According to r²SCAN+DMFT at 600 K with a fixed double counting, paramagnetic, IrFe$_{7}$ (space group Im$\bar{3}$m, no. 229) (double counting: fixed, kelvin: 600) has a paramagnet's gap by DMFT of 0.0 eV.

According to r2SCAN, the Mn$_{2}$ErSi$_{2}$(001) surface (space group I4/mmm, no. 139) has an adsorption energy of O by r2SCAN of -2.02 eV, an adsorption energy of N by r2SCAN of -1.84 eV and an adsorption energy of N less that of O by r2SCAN of 0.185 eV.

According to r²SCAN+rVV10, HfMgO$_{3}$ (space group R$\bar{3}$, no. 148) has a computed band gap of 5.6 eV.

At the r²SCAN+rVV10 level, LiY3Te4 (space group I4/mmm) shows a volume of 29 Å³ per atom.

According to r2SCAN, the (010) surface of Tb2Zn2Ga3 (space group Cmcm) has a work function of 4.4 eV.

At the r2SCAN level, LaCs$_{3}$F$_{6}$ (space group C2/m, no. 12) shows a density of 4.22 g/cm³, an energy above competing phases of 30 meV/atom and a cohesive energy of 4.62 eV/atom.

According to DD-r²SCANH, geikielite (TiMgO$_{3}$) has an excess of the least direct gap over the band gap by DD-r2SCANH of 0.02 eV.

According to r2SCAN, MnTaHf (space group Imma, no. 74) has a bulk modulus of 129 GPa.

At the r²SCAN+U with 0 eV on V level, the (010) surface of ScV2O6 (space group Cm) (on: anion, u: V 0) shows an adsorption energy of H on an anion of -0.66 eV.

According to the study of a defect in HSE06 (with r²SCAN+rVV10's lattice and size correction), Sb on Sr's site in Sr2SeBr2 (space group P-3m1) has a defect's donor level by HSE06, below the conduction-band bottom of 1.59 eV, a defect's acceptor level by HSE06, above the valence-band top of 3.00 eV and a defect's deepest level by HSE06, from the nearer band edge of 1.59 eV.

According to r²SCAN+rVV10, Zn$_{2}$SrTe$_{3}$ (space group Cc, no. 9) has a volume of 32 Å³ per atom.

According to an optimally tuned hybrid (PBE-based), Ir$_{6}$Sc$_{17}$BiO$_{36}$ (space group P1, no. 1) has a tuned share of exact exchange at short range of 22.5 % and a spread of the Wannier function that it's tuned on of 3.11 Å².